Calculated properties

orthorhombic MoRh2 (Pnma), (001)-oriented surface, 16.4 Å thick layer by hybrid DFT (HSE06) => work function 4.3 eV
hexagonal NiNbP2 (P6_3/mmc), (10-10)-oriented surface, 11.6 Å thick layer by vdW-DF2 => work function 5.2 eV
Rh2InSn (I4/mmm), (100) surface, 6.5 Å film by SCAN+rVV10 => work function 4.7 eV
TaNb10 (C2/m), (100) surface, 16.2 Å film by DFT (r2SCAN) => work function 4.0 eV
tetragonal BaAg3In (I4mm), (100)-oriented surface, 7.5 Å thick layer by DFT (r2SCAN) => work function 3.5 eV
tetragonal Zr2Ge (P4/nmm), (100)-oriented surface, 9.8 Å thick layer by BEEF-vdW => work function 3.8 eV
hexagonal Hf2ZrNbN4 (P-6m2), (11-20)-oriented surface, 7.7 Å thick layer by HISS => work function 4.1 eV
hexagonal Zr3MnAl3Si2 (P-62m), (10-10)-oriented surface, 22.7 Å thick layer by r2SCAN+rVV10 => work function 3.7 eV
tetragonal Mg8Bi (I4/mmm), (100)-oriented surface, 4.9 Å thick layer by r2SCAN+SOC => work function 3.5 eV
rhombohedral SnSi3CGe3 (R3m), (11-20)-oriented surface, 9.6 Å thick layer by DFT-LDA => work function 4.7 eV
monoclinic Zn2Ga2Al3 (C2/m), (100)-oriented surface, 22.8 Å thick layer by DFT (r2SCAN) => work function 4.3 eV
rhombohedral Y3C2 (R-3m), (11-20)-oriented surface, 3.6 Å thick layer by r2SCAN+SOC => work function 2.0 eV
hexagonal ScPdSi (P-6m2), (11-20)-oriented surface, 6.3 Å thick layer by r2SCAN+SOC (remark: doubtful: the cells may differ in a second way, such as a distortion that only some of them made, so their differences needn't come from the stated change) => work function 4.2 eV
Sc3Zr, (0001) film, about 8 Å thick, with Hf for the outermost Sc by DFT (PBEsol) => work function 4.3 eV
rhombohedral Pd2CuIn4 (R-3m), (10-11)-oriented surface, 3.6 Å thick layer by DFT (r2SCAN) => work function 4.0 eV
rhombohedral Au3AgSn3 (R-3), (10-11)-oriented surface, 12.9 Å thick layer by DFT (r2SCAN) => work function 4.4 eV
SrMnSi, (100) slab, film thickness ~10 Å, plane indexed on the ordered lattice by hybrid DFT (HSE06) (remark: doubtful) => work function 3.0 eV
hexagonal TiSe (P-6m2), (11-20)-oriented surface, 11.8 Å thick layer by r2SCAN+SOC => work function 3.8 eV
monoclinic Ca2PdAu (P2_1/m), (010)-oriented surface, 4.5 Å thick layer by hybrid DFT (HSE06) => work function 3.1 eV
tetragonal Ag2Cu5 (I4/mmm), (101)-oriented surface, 8.2 Å thick layer by vdW-DF2 => work function 4.8 eV
Hf2ZrS4Se2, vanadium atom occupying a zirconium lattice site in a sheet, substitution level 1/4 by DFT (PBEsol) => work function 5.9 eV
WCr3, (110) slab, film thickness ~8 Å by HSE12 => work function 4.9 eV
orthorhombic V3Ru5 (Pbam), (100)-oriented surface, 13.0 Å thick layer by DFT-LDA => work function 4.5 eV
Y3PtZn2 (P-3m1), (10-10) surface, 8.5 Å film by MS-B86bl => work function 3.3 eV
monoclinic Fe5Sn (C2/m), (100)-oriented surface, 14.3 Å thick layer by HSE12s => work function 3.7 eV
Ta2Rh2In, (001) film, about 8 Å thick (on the ordered crystal's own axes) by DFT (PBEsol) => work function 4.6 eV
monoclinic Nb4Au (C2/m), (001)-oriented surface, 10.8 Å thick layer by DFT-LDA => work function 3.7 eV
monoclinic WAs2 (C2/m), (010)-oriented surface, 4.9 Å thick layer by hybrid DFT (HSE06) => work function 4.9 eV
hexagonal V2ZnN (P6_3/mmc), (10-10)-oriented surface, 9.9 Å thick layer by BEEF-vdW => work function 4.3 eV
Sc4TiAs5, (100) slab, ~8 Å thick ({310} of the parent cubic lattice), outermost Sc replaced by Mg by DFT (PBEsol) => work function 4.7 eV
CoGe (Pnma), (001) surface, 12.1 Å film by optB86b-vdW => work function 4.7 eV
Zr4CrZn3 (P4/mmm), (110) surface, 11.6 Å film by DFT (PBEsol) => work function 4.1 eV